Relaxed structures from a DFT study of the reaction Sn(NMe2)4 → Sn(NMe2)3* + NMe2* (dissociative adsorption) on bare Ge(100), with buckled dimers (p(2×2))

They can include metastable forms and reference structures, such as a clean host or a free molecule. Learned potentials proposed many of the starting structures, and made any amorphous part.

A slab (C8Ge56H40N4Sn), relaxed in r2SCAN+rVV10 with the first 32 atoms held:
109
Lattice="11.3135 0 0 0 11.3135 0 0 0 30" pbc="T T F"
H 3.683 0.842 6.007
H 9.322 0.855 6
H 4.815 1.974 6.007
H 10.459 1.992 6
H 0.855 3.665 6
H 6.498 3.683 6.007
H 1.992 4.802 6
H 7.63 4.815 6.007
H 3.665 6.511 6
H 9.34 6.498 6.007
H 4.802 7.649 6
H 10.472 7.63 6.007
H 0.842 9.34 6.007
H 6.511 9.322 6
H 1.974 10.472 6.007
H 7.649 10.459 6
Ge 2.828 0 6.938
Ge 8.485 0 6.938
Ge 0 2.828 6.938
Ge 5.657 2.828 6.938
Ge 2.828 5.657 6.938
Ge 8.485 5.657 6.938
Ge 0 8.485 6.938
Ge 5.657 8.485 6.938
Ge 1.414 1.414 8.352
Ge 7.071 1.414 8.352
Ge 4.243 4.243 8.352
Ge 9.899 4.243 8.352
Ge 1.414 7.071 8.352
Ge 7.071 7.071 8.352
Ge 4.243 9.899 8.352
Ge 9.899 9.899 8.352
Ge 8.515 2.793 9.761
Ge 2.805 2.865 9.768
Ge 0.013 5.65 9.753
Ge 5.626 5.668 9.758
Ge 2.866 8.438 9.765
Ge 8.445 8.539 9.754
Ge 5.672 11.305 9.753
Ge 11.311 11.312 9.764
Ge 4.263 1.436 11.096
Ge 7.071 4.234 11.075
Ge 9.899 7.117 11.06
Ge 1.431 9.863 11.102
Ge 9.911 1.388 11.248
Ge 1.408 4.269 11.25
Ge 4.238 7.038 11.28
Ge 7.041 9.925 11.259
Ge 2.849 0 12.449
Ge 8.442 5.728 12.378
Ge 5.665 2.847 12.505
Ge 0.023 8.455 12.506
Ge 0.013 2.813 12.673
Ge 5.661 8.475 12.705
Ge 8.519 11.282 12.727
Ge 2.803 5.639 12.767
Ge 9.812 4.373 13.842
Ge 1.553 1.398 14.023
Ge 7.229 7.094 14.007
Ge 4.079 9.83 14.045
Ge 7.074 1.471 14.094
Ge 4.222 4.07 14.073
Ge 1.376 7.183 14.12
Ge 9.84 9.683 14.09
Ge 0.666 10.573 14.809
Ge 4.908 0.648 14.866
Ge 6.111 5.239 15.148
Ge 7.934 3.542 15.185
Ge 10.618 6.268 15.17
Ge 3.25 2.337 15.641
Ge 8.825 8.038 15.71
Ge 2.361 8.929 15.656
H 0.778 3.846 15.883
H 9.859 1.009 16.505
H 0.046 1.959 16.556
H 1.771 5.126 16.591
H 5.621 7.715 16.589
C 0.891 4.493 16.755
N 11 5.328 16.916
N 5.89 5.662 16.961
H 4.115 6.857 16.985
C 10.636 1.426 17.174
C 5.196 6.916 17.201
Sn 9.205 4.007 17.507
H 11.163 0.573 17.625
H 5.837 3.65 17.576
H 1.059 3.873 17.641
H 4.264 4.458 17.648
H 0.771 6.965 17.698
C 5.346 4.603 17.793
C 11.247 6.318 17.985
H 10.364 6.935 18.138
N 10.104 2.282 18.222
H 5.301 7.206 18.254
H 8.376 1.025 18.45
H 7.457 6.328 18.483
H 5.515 4.838 18.851
H 0.188 5.811 18.919
C 9.175 1.505 19.041
N 8.743 4.878 19.275
C 7.996 6.109 19.404
H 9.723 0.702 19.548
H 8.652 6.964 19.637
H 8.706 2.129 19.803
H 7.269 6.034 20.225
H 10.221 3.757 20.276
C 9.547 4.596 20.449
H 10.153 5.467 20.742
H 8.904 4.35 21.306

A slab (C8Ge56H40N4Sn), relaxed in r2SCAN+rVV10 with the first 32 atoms held:
109
Lattice="11.3135 0 0 0 11.3135 0 0 0 30" pbc="T T F"
H 3.683 0.842 6.007
H 9.322 0.855 6
H 4.815 1.974 6.007
H 10.459 1.992 6
H 0.855 3.665 6
H 6.498 3.683 6.007
H 1.992 4.802 6
H 7.63 4.815 6.007
H 3.665 6.511 6
H 9.34 6.498 6.007
H 4.802 7.649 6
H 10.472 7.63 6.007
H 0.842 9.34 6.007
H 6.511 9.322 6
H 1.974 10.472 6.007
H 7.649 10.459 6
Ge 2.828 0 6.938
Ge 8.485 0 6.938
Ge 0 2.828 6.938
Ge 5.657 2.828 6.938
Ge 2.828 5.657 6.938
Ge 8.485 5.657 6.938
Ge 0 8.485 6.938
Ge 5.657 8.485 6.938
Ge 1.414 1.414 8.352
Ge 7.071 1.414 8.352
Ge 4.243 4.243 8.352
Ge 9.899 4.243 8.352
Ge 1.414 7.071 8.352
Ge 7.071 7.071 8.352
Ge 4.243 9.899 8.352
Ge 9.899 9.899 8.352
Ge 11.3 0.018 9.75
Ge 8.518 2.801 9.767
Ge 2.785 2.87 9.766
Ge 0.015 5.633 9.753
Ge 5.648 5.666 9.761
Ge 2.873 8.446 9.76
Ge 8.449 8.517 9.759
Ge 5.661 11.308 9.76
Ge 4.22 1.434 11.092
Ge 7.086 4.24 11.107
Ge 9.879 7.061 11.069
Ge 1.43 9.893 11.061
Ge 7.049 9.911 11.25
Ge 9.929 1.414 11.253
Ge 1.394 4.261 11.275
Ge 4.258 7.038 11.263
Ge 0.043 8.434 12.392
Ge 5.663 2.822 12.479
Ge 8.513 5.639 12.494
Ge 2.82 11.309 12.463
Ge 8.48 0.012 12.678
Ge 11.303 2.839 12.746
Ge 2.827 5.658 12.739
Ge 5.634 8.5 12.714
Ge 9.993 9.794 13.886
Ge 1.599 1.461 14.05
Ge 7.089 1.546 14.039
Ge 7.15 7.051 14.048
Ge 1.423 7.251 14.026
Ge 4.055 9.873 14.042
Ge 4.193 4.063 14.083
Ge 9.759 4.255 14.095
Ge 6.344 4.89 14.862
Ge 0.731 10.66 14.905
Ge 5.022 0.61 14.956
Ge 10.901 6.15 15.231
Ge 9.115 7.944 15.268
Ge 8.042 3.232 15.645
Ge 3.292 2.343 15.708
Ge 2.393 8.901 15.678
H 9.417 0.397 16.073
H 2.149 6.023 16.635
H 5.26 8.439 16.626
H 5.745 11.133 16.637
H 11.072 11.265 16.605
H 1.627 4.342 16.896
C 10.045 0.359 16.965
N 0.085 5.825 17.005
C 1.459 5.391 17.197
H 10.283 1.383 17.282
H 10.491 3.926 17.373
Sn 8.583 9.059 17.605
C 10.483 4.967 17.736
H 9.459 5.343 17.666
C 5.616 8.515 17.664
C 6.104 10.876 17.722
N 6.594 9.569 17.843
H 6.865 0.313 17.943
H 6.044 7.549 17.946
N 9.479 10.904 17.998
H 1.722 5.472 18.259
H 4.736 8.695 18.294
H 5.2 11.046 18.318
H 10.762 4.949 18.795
H 10.814 7.426 18.825
H 11.231 10.682 19.198
N 8.84 7.977 19.309
C 10.19 11.033 19.26
H 10.21 0.772 19.565
C 10.181 7.59 19.701
H 9.685 10.462 20.039
H 6.993 8.54 20.136
H 10.15 6.652 20.271
H 10.666 8.34 20.348
C 7.974 8.183 20.45
H 7.838 7.238 20.994
H 8.382 8.912 21.171

A slab (C8Ge56H40N4Sn), relaxed in r2SCAN+rVV10 with the first 32 atoms held:
109
Lattice="11.3135 0 0 0 11.3135 0 0 0 30" pbc="T T F"
H 3.683 0.842 6.007
H 9.322 0.855 6
H 4.815 1.974 6.007
H 10.459 1.992 6
H 0.855 3.665 6
H 6.498 3.683 6.007
H 1.992 4.802 6
H 7.63 4.815 6.007
H 3.665 6.511 6
H 9.34 6.498 6.007
H 4.802 7.649 6
H 10.472 7.63 6.007
H 0.842 9.34 6.007
H 6.511 9.322 6
H 1.974 10.472 6.007
H 7.649 10.459 6
Ge 2.828 0 6.938
Ge 8.485 0 6.938
Ge 0 2.828 6.938
Ge 5.657 2.828 6.938
Ge 2.828 5.657 6.938
Ge 8.485 5.657 6.938
Ge 0 8.485 6.938
Ge 5.657 8.485 6.938
Ge 1.414 1.414 8.352
Ge 7.071 1.414 8.352
Ge 4.243 4.243 8.352
Ge 9.899 4.243 8.352
Ge 1.414 7.071 8.352
Ge 7.071 7.071 8.352
Ge 4.243 9.899 8.352
Ge 9.899 9.899 8.352
Ge 11.297 0.036 9.755
Ge 8.526 2.793 9.77
Ge 2.788 2.859 9.759
Ge 0.01 5.641 9.758
Ge 5.662 5.655 9.767
Ge 2.867 8.447 9.761
Ge 8.432 8.525 9.751
Ge 5.668 11.301 9.755
Ge 4.232 1.426 11.082
Ge 7.114 4.232 11.121
Ge 9.853 7.074 11.058
Ge 1.424 9.905 11.057
Ge 9.929 1.421 11.284
Ge 1.389 4.237 11.257
Ge 4.266 7.042 11.251
Ge 7.047 9.92 11.258
Ge 11.268 8.52 12.37
Ge 5.652 2.824 12.478
Ge 8.537 5.633 12.516
Ge 2.836 11.304 12.463
Ge 8.488 0.002 12.706
Ge 2.839 5.625 12.687
Ge 5.683 8.443 12.717
Ge 11.311 2.86 12.783
Ge 1.302 7.161 13.836
Ge 1.61 1.435 14.048
Ge 9.834 9.704 14.004
Ge 4.146 9.869 14.041
Ge 7.128 1.569 14.058
Ge 4.227 4.085 14.083
Ge 7.259 7.094 14.075
Ge 9.812 4.318 14.165
Ge 5.005 0.692 14.868
Ge 6.38 4.96 14.853
Ge 0.564 10.699 14.899
Ge 10.746 6.41 15.22
Ge 2.225 8.888 15.273
Ge 3.305 2.348 15.682
Ge 8.061 3.275 15.667
Ge 8.889 8.122 15.7
H 2.108 5.344 15.944
H 0.866 4.114 16.241
H 4.683 7.637 16.355
C 1.36 5.001 16.664
H 0.306 10.914 16.793
N 0.386 6.073 16.93
H 4.227 9.992 17.257
C 4.732 7.328 17.419
H 4.428 6.275 17.471
H 1.875 4.689 17.572
H 10.234 4.689 17.599
H 1.883 11.091 17.637
H 5.79 7.391 17.709
C 10.71 5.622 17.93
Sn 1.84 7.927 17.899
C 0.846 10.836 17.855
H 9.936 6.382 18.043
H 9.928 9.238 18.119
N 3.923 8.139 18.307
C 4.351 9.521 18.255
H 0.351 0.338 18.395
N 0.685 9.599 18.463
H 5.422 9.589 18.494
H 11.183 5.471 18.899
C 10.654 9.332 18.944
H 3.803 10.121 18.986
H 1.953 4.977 19.386
H 10.645 8.403 19.515
H 10.315 10.147 19.593
N 1.496 7.011 19.772
H 3.351 5.933 19.934
C 2.262 5.797 20.033
H 1.317 8.909 20.696
C 1.854 7.97 20.819
H 2.933 8.189 20.855
H 2.07 5.474 21.064
H 1.571 7.543 21.79

A slab (C8Ge56H40N4Sn), relaxed in r2SCAN+rVV10 with the first 32 atoms held:
109
Lattice="11.3135 0 0 0 11.3135 0 0 0 30" pbc="T T F"
H 3.683 0.842 6.007
H 9.322 0.855 6
H 4.815 1.974 6.007
H 10.459 1.992 6
H 0.855 3.665 6
H 6.498 3.683 6.007
H 1.992 4.802 6
H 7.63 4.815 6.007
H 3.665 6.511 6
H 9.34 6.498 6.007
H 4.802 7.648 6
H 10.472 7.63 6.007
H 0.842 9.34 6.007
H 6.511 9.322 6
H 1.974 10.472 6.007
H 7.648 10.459 6
Ge 2.828 0 6.938
Ge 8.485 0 6.938
Ge 0 2.828 6.938
Ge 5.657 2.828 6.938
Ge 2.828 5.657 6.938
Ge 8.485 5.657 6.938
Ge 0 8.485 6.938
Ge 5.657 8.485 6.938
Ge 1.414 1.414 8.352
Ge 7.071 1.414 8.352
Ge 4.243 4.243 8.352
Ge 9.899 4.243 8.352
Ge 1.414 7.071 8.352
Ge 7.071 7.071 8.352
Ge 4.243 9.899 8.352
Ge 9.899 9.899 8.352
Ge 2.881 8.44 9.745
Ge 5.647 0.001 9.766
Ge 11.299 0.015 9.754
Ge 8.518 2.808 9.76
Ge 2.792 2.86 9.769
Ge 0.023 5.619 9.756
Ge 5.654 5.671 9.765
Ge 8.444 8.522 9.756
Ge 1.473 9.905 11.048
Ge 4.223 1.443 11.123
Ge 7.084 4.229 11.113
Ge 9.889 7.063 11.051
Ge 9.913 1.419 11.242
Ge 7.036 9.916 11.243
Ge 1.399 4.241 11.282
Ge 4.249 7.043 11.258
Ge 0.041 8.465 12.349
Ge 2.783 0.038 12.502
Ge 5.618 2.877 12.504
Ge 8.478 5.71 12.489
Ge 8.429 0.056 12.664
Ge 2.851 5.625 12.734
Ge 5.609 8.52 12.71
Ge 11.309 2.803 12.752
Ge 9.995 9.851 13.794
Ge 7.024 6.974 14.03
Ge 1.472 7.248 13.989
Ge 1.506 1.376 14.136
Ge 7.061 1.596 14.064
Ge 4.264 4.131 14.124
Ge 9.686 4.165 14.056
Ge 4.046 9.892 14.064
Ge 4.915 0.722 14.84
Ge 10.746 6.214 14.802
Ge 9.017 7.997 15.05
Ge 0.562 10.61 15.163
Ge 6.245 5.046 15.345
Ge 3.238 2.401 15.652
Ge 8.022 3.258 15.7
Ge 2.382 8.887 15.659
H 9.336 0.602 16.015
H 5.209 7.586 16.349
H 10.67 1.621 16.583
H 6.689 9.89 16.622
C 10.062 0.742 16.819
H 3.92 6.51 16.916
N 10.921 10.858 16.939
N 5.911 5.737 17.052
C 4.961 6.829 17.099
H 6.776 0.213 17.306
Sn 9.482 9.13 17.365
C 6.769 10.451 17.558
H 9.518 0.932 17.747
H 1.18 0.637 17.839
H 0.949 7.948 17.83
H 6.353 3.933 18.03
H 4.624 4.341 18.039
H 11.293 6.466 17.976
C 0.572 11.062 18.041
C 5.642 4.759 18.094
H 4.988 7.313 18.083
H 1.229 10.199 18.131
H 5.857 10.253 18.139
N 7.944 10.047 18.299
C 0.281 7.395 18.497
N 10.466 8.211 18.915
H 0.041 11.2 18.987
H 5.758 5.231 19.077
H 9.238 6.499 19.331
H 8.121 0.529 19.426
H 0.868 7.093 19.374
C 8.1 10.748 19.554
C 9.582 7.442 19.787
H 8.702 8.025 20.06
H 9.023 10.446 20.054
H 7.262 10.521 20.228
H 10.121 7.184 20.707

A slab (C8Ge56H40N4Sn), relaxed in r2SCAN+rVV10 with the first 32 atoms held:
109
Lattice="11.3135 0 0 0 11.3135 0 0 0 30" pbc="T T F"
H 3.683 0.842 6.007
H 9.322 0.855 6
H 4.815 1.974 6.007
H 10.459 1.992 6
H 0.855 3.665 6
H 6.498 3.683 6.007
H 1.992 4.802 6
H 7.63 4.815 6.007
H 3.665 6.511 6
H 9.34 6.498 6.007
H 4.802 7.649 6
H 10.472 7.63 6.007
H 0.842 9.34 6.007
H 6.511 9.322 6
H 1.974 10.472 6.007
H 7.649 10.459 6
Ge 2.828 0 6.938
Ge 8.485 0 6.938
Ge 0 2.828 6.938
Ge 5.657 2.828 6.938
Ge 2.828 5.657 6.938
Ge 8.485 5.657 6.938
Ge 0 8.485 6.938
Ge 5.657 8.485 6.938
Ge 1.414 1.414 8.352
Ge 7.071 1.414 8.352
Ge 4.243 4.243 8.352
Ge 9.899 4.243 8.352
Ge 1.414 7.071 8.352
Ge 7.071 7.071 8.352
Ge 4.243 9.899 8.352
Ge 9.899 9.899 8.352
Ge 2.774 2.874 9.746
Ge 0.009 0.002 9.761
Ge 8.526 2.792 9.757
Ge 0.003 5.642 9.766
Ge 5.638 5.692 9.76
Ge 2.866 8.453 9.769
Ge 8.452 8.503 9.761
Ge 5.67 11.299 9.755
Ge 4.183 1.41 11.049
Ge 7.092 4.255 11.06
Ge 9.884 7.081 11.116
Ge 1.438 9.882 11.113
Ge 9.937 1.398 11.24
Ge 7.057 9.894 11.241
Ge 1.4 4.265 11.261
Ge 4.259 7.072 11.283
Ge 5.618 2.849 12.346
Ge 8.513 5.591 12.513
Ge 0.034 8.457 12.485
Ge 2.874 11.277 12.505
Ge 0.04 2.791 12.72
Ge 2.804 5.684 12.728
Ge 8.541 11.26 12.659
Ge 5.663 8.51 12.753
Ge 6.974 1.459 13.79
Ge 4.189 4.068 13.987
Ge 1.615 1.426 14.068
Ge 9.976 4.343 14.076
Ge 1.412 7.225 14.088
Ge 7.294 7.154 14.057
Ge 9.914 9.728 14.058
Ge 4.146 9.932 14.134
Ge 6.226 5.109 14.793
Ge 0.747 10.597 14.85
Ge 7.946 3.318 15.045
Ge 5.097 0.695 15.158
Ge 10.791 6.337 15.337
Ge 3.287 2.427 15.662
Ge 8.964 8.064 15.699
Ge 2.421 8.911 15.673
H 7.655 10.712 16.023
H 10.294 1.657 16.528
H 1.967 5.332 16.478
H 6.313 9.678 16.543
H 0.924 3.919 16.745
C 6.913 10.555 16.808
N 6.046 0.432 16.934
C 1.155 4.941 17.097
N 0.011 5.825 17.052
H 10.397 11.302 17.127
C 10.284 1.046 17.436
Sn 7.474 2.169 17.361
H 9.935 4.328 17.682
H 7.437 10.349 17.744
H 4.49 10.618 17.815
C 10.263 5.357 17.921
H 9.394 6.018 17.853
C 5.074 0.207 18.025
H 11.175 1.312 18.022
H 4.705 3.272 17.974
H 4.393 1.053 18.103
H 1.528 4.854 18.126
N 9.078 1.269 18.196
H 5.57 4.767 18.374
C 5.34 3.747 18.728
H 5.595 0.084 18.977
N 6.53 2.957 18.998
H 10.607 5.353 18.963
H 9.107 10.727 19.227
C 9.011 0.495 19.415
H 4.743 3.849 19.643
H 7.642 4.675 19.63
H 8.065 0.669 19.933
C 7.402 3.645 19.941
H 9.824 0.775 20.1
H 8.34 3.104 20.07
H 6.905 3.706 20.917

A slab (C8Ge56H40N4Sn), relaxed in r2SCAN+rVV10 with the first 32 atoms held:
109
Lattice="11.3135 0 0 0 11.3135 0 0 0 30" pbc="T T F"
H 3.683 0.842 6.007
H 9.322 0.855 6
H 4.815 1.974 6.007
H 10.459 1.992 6
H 0.855 3.665 6
H 6.498 3.683 6.007
H 1.992 4.802 6
H 7.63 4.815 6.007
H 3.665 6.511 6
H 9.34 6.498 6.007
H 4.802 7.649 6
H 10.472 7.63 6.007
H 0.842 9.34 6.007
H 6.511 9.322 6
H 1.974 10.472 6.007
H 7.649 10.459 6
Ge 2.828 0 6.938
Ge 8.485 0 6.938
Ge 0 2.828 6.938
Ge 5.657 2.828 6.938
Ge 2.828 5.657 6.938
Ge 8.485 5.657 6.938
Ge 0 8.485 6.938
Ge 5.657 8.485 6.938
Ge 1.414 1.414 8.352
Ge 7.071 1.414 8.352
Ge 4.243 4.243 8.352
Ge 9.899 4.243 8.352
Ge 1.414 7.071 8.352
Ge 7.071 7.071 8.352
Ge 4.243 9.899 8.352
Ge 9.899 9.899 8.352
Ge 2.775 2.873 9.746
Ge 8.527 2.79 9.756
Ge 0.002 5.643 9.766
Ge 5.634 5.695 9.756
Ge 2.865 8.454 9.769
Ge 8.452 8.506 9.76
Ge 0.011 11.312 9.766
Ge 5.67 11.299 9.755
Ge 4.182 1.408 11.05
Ge 7.082 4.25 11.05
Ge 9.885 7.085 11.114
Ge 1.434 9.87 11.124
Ge 9.936 1.398 11.244
Ge 7.058 9.896 11.243
Ge 1.407 4.272 11.258
Ge 4.258 7.073 11.282
Ge 5.618 2.846 12.347
Ge 8.494 5.601 12.489
Ge 0.04 8.434 12.505
Ge 2.874 11.274 12.506
Ge 0.05 2.794 12.712
Ge 2.807 5.689 12.731
Ge 8.543 11.258 12.663
Ge 5.661 8.511 12.752
Ge 6.976 1.461 13.793
Ge 4.187 4.066 13.984
Ge 9.948 4.34 14.031
Ge 1.614 1.424 14.069
Ge 7.284 7.15 14.054
Ge 1.393 7.18 14.125
Ge 9.912 9.718 14.061
Ge 4.153 9.938 14.14
Ge 6.226 5.1 14.798
Ge 0.743 10.593 14.84
Ge 7.955 3.316 15.048
Ge 5.097 0.706 15.166
Ge 10.726 6.267 15.347
Ge 3.28 2.434 15.663
Ge 8.949 8.055 15.696
Ge 2.42 8.911 15.655
H 7.651 10.726 16.028
H 0.45 3.734 16.359
H 10.28 1.44 16.587
H 6.312 9.702 16.573
C 6.917 10.58 16.823
N 6.054 0.462 16.943
H 1.736 4.81 16.935
C 0.693 4.492 17.11
N 11.057 5.583 17.057
H 10.204 11.11 17.259
Sn 7.499 2.188 17.369
C 10.214 0.871 17.519
H 7.45 10.384 17.756
H 4.491 10.672 17.846
H 4.731 3.378 17.882
C 5.091 0.255 18.044
H 1.02 6.994 18.041
H 10.599 7.38 18.041
H 4.424 1.111 18.127
H 11.134 1.064 18.088
H 0.657 4.009 18.095
H 5.68 4.864 18.1
C 0.007 6.562 18.099
N 9.049 1.267 18.278
C 5.395 3.906 18.573
N 6.539 3.087 18.94
H 5.62 0.126 18.992
H 11.216 6.086 19.082
H 7.743 4.799 19.413
H 8.897 10.779 19.399
C 8.912 0.559 19.532
H 4.811 4.151 19.468
C 7.431 3.826 19.827
H 7.992 0.853 20.044
H 8.331 3.249 20.043
H 9.755 0.789 20.199
H 6.915 4.022 20.775

A slab (C8Ge56H40N4Sn), relaxed in r2SCAN+rVV10 with the first 32 atoms held:
109
Lattice="11.3135 0 0 0 11.3135 0 0 0 30" pbc="T T F"
H 3.683 0.842 6.007
H 9.322 0.855 6
H 4.815 1.974 6.007
H 10.459 1.992 6
H 0.855 3.665 6
H 6.498 3.683 6.007
H 1.992 4.802 6
H 7.63 4.815 6.007
H 3.665 6.511 6
H 9.34 6.498 6.007
H 4.802 7.649 6
H 10.472 7.63 6.007
H 0.842 9.34 6.007
H 6.511 9.322 6
H 1.974 10.472 6.007
H 7.649 10.459 6
Ge 2.828 0 6.938
Ge 8.485 0 6.938
Ge 0 2.828 6.938
Ge 5.657 2.828 6.938
Ge 2.828 5.657 6.938
Ge 8.485 5.657 6.938
Ge 0 8.485 6.938
Ge 5.657 8.485 6.938
Ge 1.414 1.414 8.352
Ge 7.071 1.414 8.352
Ge 4.243 4.243 8.352
Ge 9.899 4.243 8.352
Ge 1.414 7.071 8.352
Ge 7.071 7.071 8.352
Ge 4.243 9.899 8.352
Ge 9.899 9.899 8.352
Ge 5.653 0 9.764
Ge 11.305 0.017 9.754
Ge 8.521 2.805 9.766
Ge 2.782 2.866 9.767
Ge 0.014 5.623 9.756
Ge 5.648 5.67 9.756
Ge 2.879 8.446 9.751
Ge 8.451 8.515 9.761
Ge 4.206 1.432 11.107
Ge 7.093 4.256 11.1
Ge 9.894 7.067 11.07
Ge 1.46 9.903 11.057
Ge 7.045 9.913 11.243
Ge 9.928 1.418 11.251
Ge 1.381 4.236 11.284
Ge 4.258 7.039 11.256
Ge 0.076 8.439 12.369
Ge 2.795 0.023 12.506
Ge 5.659 2.844 12.464
Ge 8.514 5.656 12.499
Ge 8.472 0.019 12.666
Ge 2.814 5.658 12.713
Ge 5.615 8.521 12.71
Ge 11.3 2.806 12.78
Ge 10.026 9.811 13.819
Ge 7.07 1.553 14.035
Ge 1.436 7.238 14.012
Ge 1.523 1.365 14.131
Ge 4.161 4.067 14.059
Ge 9.741 4.24 14.094
Ge 7.104 7.053 14.051
Ge 4.034 9.853 14.078
Ge 4.944 0.663 14.845
Ge 6.296 4.896 14.866
Ge 9.143 7.948 15.139
Ge 10.88 6.158 15.171
Ge 0.602 10.599 15.17
Ge 8.002 3.255 15.647
Ge 3.263 2.355 15.68
Ge 2.395 8.834 15.701
H 9.3 0.573 15.967
H 10.643 1.666 16.356
H 6.71 9.45 16.462
C 10.064 0.805 16.711
H 2.035 5.797 16.68
H 6.429 11.16 16.843
N 10.956 10.958 16.911
N 11.28 6.005 17.001
H 1.216 4.266 17.068
C 1.236 5.35 17.276
C 6.647 10.164 17.288
Sn 9.539 9.211 17.451
H 9.568 1.081 17.644
H 10.094 4.343 17.642
H 9.259 5.902 17.582
H 1.106 0.932 17.724
C 10.219 5.426 17.806
H 5.775 9.895 17.9
H 1.38 10.523 18.04
C 0.617 11.296 17.97
N 7.858 10.177 18.064
H 1.496 5.476 18.334
H 0.979 8.442 18.463
H 7.619 0.825 18.818
H 0.113 0.074 18.935
H 10.435 5.576 18.871
C 7.82 11.113 19.164
N 10.378 8.844 19.27
C 0.405 8.302 19.381
H 0.397 7.223 19.588
H 8.768 11.113 19.705
H 7.025 10.852 19.879
H 8.495 8.723 20.2
H 0.946 8.792 20.204
C 9.521 8.383 20.345
H 9.509 7.286 20.434
H 9.876 8.783 21.305

A slab (C8Ge56H40N4Sn), relaxed in r2SCAN+rVV10 with the first 32 atoms held:
109
Lattice="11.3135 0 0 0 11.3135 0 0 0 30" pbc="T T F"
H 3.683 0.842 6.007
H 9.322 0.855 6
H 4.815 1.974 6.007
H 10.459 1.992 6
H 0.855 3.665 6
H 6.498 3.683 6.007
H 1.992 4.802 6
H 7.63 4.815 6.007
H 3.665 6.511 6
H 9.34 6.498 6.007
H 4.802 7.648 6
H 10.472 7.63 6.007
H 0.842 9.34 6.007
H 6.511 9.322 6
H 1.974 10.472 6.007
H 7.648 10.459 6
Ge 2.828 0 6.938
Ge 8.485 0 6.938
Ge 0 2.828 6.938
Ge 5.657 2.828 6.938
Ge 2.828 5.657 6.938
Ge 8.485 5.657 6.938
Ge 0 8.485 6.938
Ge 5.657 8.485 6.938
Ge 1.414 1.414 8.352
Ge 7.071 1.414 8.352
Ge 4.243 4.243 8.352
Ge 9.899 4.243 8.352
Ge 1.414 7.071 8.352
Ge 7.071 7.071 8.352
Ge 4.243 9.899 8.352
Ge 9.899 9.899 8.352
Ge 2.785 2.866 9.744
Ge 0.008 0.001 9.769
Ge 8.515 2.805 9.759
Ge 0.008 5.645 9.761
Ge 5.627 5.7 9.758
Ge 2.862 8.456 9.771
Ge 8.457 8.499 9.758
Ge 5.675 11.285 9.752
Ge 4.199 1.4 11.042
Ge 7.078 4.269 11.061
Ge 9.896 7.083 11.11
Ge 1.436 9.876 11.132
Ge 9.922 1.406 11.236
Ge 1.422 4.277 11.247
Ge 7.049 9.87 11.243
Ge 4.249 7.078 11.291
Ge 5.592 2.867 12.339
Ge 8.46 5.672 12.488
Ge 0.036 8.446 12.513
Ge 2.878 11.284 12.507
Ge 8.53 11.249 12.641
Ge 0.05 2.809 12.684
Ge 2.803 5.689 12.747
Ge 5.664 8.488 12.779
Ge 6.947 1.435 13.763
Ge 4.192 4.053 13.97
Ge 9.97 4.397 13.975
Ge 1.58 1.418 14.052
Ge 7.254 7.101 14.109
Ge 1.375 7.187 14.144
Ge 9.876 9.722 14.065
Ge 4.138 9.919 14.15
Ge 0.706 10.596 14.849
Ge 7.968 3.333 14.873
Ge 6.158 5.068 15.038
Ge 5.035 0.726 15.132
Ge 10.669 6.317 15.355
Ge 3.242 2.436 15.616
Ge 8.892 8.115 15.723
Ge 2.392 8.926 15.663
H 7.779 0.033 16.264
H 0.271 3.696 16.353
H 6.685 10.088 16.841
H 1.61 4.741 16.852
N 5.907 0.74 16.975
C 7.039 11.106 17.032
C 0.569 4.454 17.083
H 3.898 4.561 17.149
N 5.989 4.841 17.064
N 10.966 5.575 17.06
Sn 6.966 2.749 17.263
H 4.427 6.255 17.279
H 8.021 5.418 17.375
H 6.847 6.727 17.523
C 4.659 5.222 17.565
C 7.016 5.666 17.735
H 4.569 10.682 17.862
C 4.94 0.385 18.031
H 4.091 1.069 18
H 1.016 6.921 18.019
H 7.515 11.131 18.018
H 0.572 3.985 18.076
C 11.298 6.538 18.099
H 10.617 7.391 18.055
H 4.634 5.153 18.657
H 6.977 5.512 18.818
H 5.424 0.431 19.011
H 11.192 6.066 19.085
H 9.211 2.577 19.228
N 7.107 2.561 19.299
H 5.044 2.807 19.64
C 8.396 2.854 19.901
C 6.001 2.973 20.14
H 8.522 3.917 20.161
H 6.052 4.035 20.43
H 8.517 2.273 20.825
H 5.994 2.387 21.069
